DFT results

PBEsol on r2SCAN+rVV10 geometries gives perovskite-type BaZrO$_3$ incorporating 1 Y on the Zr sublattice and 1 H in the interstices per 8 formula units (minimum-energy configuration among those sampled, fully optimized, P1 symmetry, a ≤ b ≤ c in pseudocubic notation) (remark: not checked against measurements) a mean Born effective charge of Y along a of 4.45 e, a mean Born effective charge of Y along b of 3.92 e, a mean Born effective charge of Y along c of 4.67 e, a mean Born effective charge of O along a of -2.86 e, a mean Born effective charge of O along b of -2.80 e and a mean Born effective charge of O along c of -2.88 e.